First-principles data

K3ReO4 (I-42m)
functional: r2SCAN+rVV10
magnetization M: 0.0 μ_B/atom

CaCu2Ge2 (I4/mmm)
functional: r2SCAN+rVV10
magnetization M: 0.0 μ_B/atom

SiBPO6 (P1)
functional: r2SCAN meta-GGA
magnetization M: 0.0 μ_B/atom

Li5Nd4C (I4mm)
functional: r2SCAN+rVV10
remark: 4f moments left out; the magnetic order is undecided
magnetization M: 0.1 μ_B/atom

TiVCo4Ge2 (P4/mmm)
functional: r2SCAN meta-GGA
magnetization M: 0.6 μ_B/atom

K2WO3S (C2/m)
functional: r2SCAN meta-GGA
magnetization M: 0.0 μ_B/atom

Li8SnB (R-3m)
functional: r2SCAN meta-GGA
magnetization M: 0.0 μ_B/atom

AgAsCl (P-3m1)
functional: r2SCAN+rVV10
magnetization M: 0.0 μ_B/atom

Rb2K4O3 (I4/mmm)
functional: r2SCAN meta-GGA
magnetization M: 0.0 μ_B/atom

LiCu(CN)2 (P31m)
functional: r2SCAN meta-GGA
magnetization M: 0.0 μ_B/atom

clinopyroxene NaCrGe2O6
functional: r2SCAN+U
remark: the magnetic order is undecided
magnetization M: 0.3 μ_B/atom

Cs2In3Br9 (P-3m1)
functional: r2SCAN meta-GGA
magnetization M: 0.0 μ_B/atom

ScHfSi (Fmmm)
functional: GGA-PBE
magnetization M: 0.0 μ_B/atom

CaReN3 (R3c)
functional: r2SCAN meta-GGA
magnetization M: 0.0 μ_B/atom

Cs2RbHfF7 (P4/mbm)
functional: r2SCAN meta-GGA
magnetization M: 0.0 μ_B/atom

cubic LiZnSb
functional: r2SCAN+rVV10
magnetization M: 0.0 μ_B/atom

Sr3CoPtO5 (C2/c)
functional: r2SCAN+U
magnetization M: 0.0 μ_B/atom

Mn3MoO6 (R-3m)
functional: r2SCAN+U
magnetization M: 0.0 μ_B/atom

ZrICl2 (Pmmn)
functional: r2SCAN+rVV10
magnetization M: 0.0 μ_B/atom

Li2IrCuZn2 (P-3m1)
functional: r2SCAN meta-GGA
magnetization M: 0.0 μ_B/atom

LiBa4SbSe3 (P63/mmc)
functional: r2SCAN meta-GGA
magnetization M: 0.0 μ_B/atom

ZrCl2 (Pmmn)
functional: r2SCAN+D4
magnetization M: 0.0 μ_B/atom

Sc2CICl (P3m1)
functional: r2SCAN+rVV10
magnetization M: 0.0 μ_B/atom

RbV2HSe2 (P4/mmm)
functional: r2SCAN+rVV10
magnetization M: 0.0 μ_B/atom